First-principles data

Crystal & Space group & Case & Theory & Remark & Result & measured \\
\hline
Sr3Tm2Si5 & Cmcm & - & r²SCAN & 4f moments left out; the magnetic order is undecided & magnetic moment per atom 0.04 Bohr magnetons per atom & - \\
Pd$_8$TiV$_3$ & Pmmm & - & r²SCAN & - & maximum local magnetic moment 1.63 Bohr magnetons; magnetization 0.00 T; absolute spin polarisation at the Fermi level 0.00 %; ferromagnetic stabilization energy relative to the lowest competing magnetic order -92 meV per magnetic atom & - \\
O$_7$PdTa$_2$ & Pnma & - & r²SCAN+rVV10 & - & E$_f$ -2.31 eV per atom & - \\
InLiTe$_4$Zn$_2$ & I$\bar{4}$ & (110) facet & r²SCAN & may be polar & surface formation energy 0.38 J m⁻² & - \\
AgGa2ZrO6 & P21/m & - & r²SCAN & the magnetic order is undecided & magnetic moment per atom 0.10 Bohr magnetons per atom & - \\
GeSb$_2$Se$_7$ & P$\bar{1}$ & - & r²SCAN+rVV10 & - & magnetic moment per atom 0.00 Bohr magnetons per atom & - \\
B$_3$CoRe$_2$Sc & Cmcm & - & r²SCAN & - & magnetic moment per atom 0.16 Bohr magnetons per atom & - \\
O$_5$Si$_2$Sn & P$\bar{1}$ & - & r²SCAN+rVV10 & - & V/N 13.9 Å³ per atom & - \\
SSb$_2$Se$_3$Sn & Pmc2$_1$ & - & r²SCAN+rVV10 & - & theoretical energy band gap 0.84 eV & - \\
romarchite (OSn) & - & - & r²SCAN+rVV10 & - & incompressibility 46 GPa & bulk modulus = 35 GPa \\
hexagonal Ge$_3$Mn$_5$ & P6$_3$/mcm & - & PBEsol & - & V/N 13.0 Å³ per atom & - \\
TaMn & R-3m & - & r²SCAN & - & mass per unit volume 12.96 g/cm^3; formation energy with respect to competing phases 56 meV atom⁻¹; cohesive energy of the solid 5.67 eV per atom; density of states at the Fermi level 0.83 per eV per atom & - \\